Within DFT-LDA, PuLa2B6C3 in #166 (remark: not the ground state; doubtful: it includes the strain energy of another functional's geometry) is found to have a ΔH_mix relative to PuB2C (R-3m) and LaB2C (R-3m) of 70.89 meV/atom.